Crystal & Symmetry & Case & Method & Remark & Result \\
\hline
clean NiAl(110) & - & surface Al atom (bonded to 6 Ni and 3 Al, and to O of the adsorbate; 0.2 Å above the adsorbate-free surface's top heavy atom) beside intact adsorbed Ti(OMe)4, surface coverage 1.08 nm⁻² & RPBE ΔSCF on r2SCAN+rVV10 geometries & its lab check passed, but had no case like this & core-level Al 2p3/2 binding-energy shift (relative to the substrate's own line) 0.33 eV \\
diamond cubic silicon & Fd-3m & Ge_Si-V_Si pair, most favourable atomic arrangement for each defect charge & DD-r2SCAN & the spin is unsure & relaxation volume (charge -1, Fermi level at the valence band top) -17.3 Å³; relaxation volume (charge -1, Fermi level at the conduction band bottom) -14.6 Å³; slope of the formation energy with tensile biaxial strain in the (001) plane (charge -1, Fermi level at the valence band top, minimum over orientations) 55 meV/%; slope of the formation energy with tensile biaxial strain in the (001) plane (charge -1, Fermi level at the valence band top, maximum over orientations) 296 meV/%; slope of the formation energy with tensile strain under uniaxial stress along [110] (charge -1, Fermi level at the valence band top, minimum over orientations) 19 meV/%; slope of the formation energy with tensile strain under uniaxial stress along [110] (charge -1, Fermi level at the valence band top, maximum over orientations) 214 meV/% \\
Σ77 (645)[11-2] symmetric tilt grain boundary in CsCl-type RhAl & - & - & GGA-PBEsol & not checked against measurements & work of separation 3.30 J/m² \\
reactant complex of the gas-phase protolysis Cu(iPr-amd) + HCOOH → Cu(HCOO) + HiPr-amd & - & singlet; HiPr-amd: N,N'-diisopropylacetamidine, iPr-amd: N,N'-diisopropylacetamidinate & ωB97M-V//ωB97X-D3(BJ) & not checked against measurements & enthalpy at 298 K relative to the separated reactants -70.3 kJ/mol \\